Simulation summary

At the HSE level, CoNi5In2 (space group I4/mmm) shows a magnetic moment per atom of 0.5 μB/atom.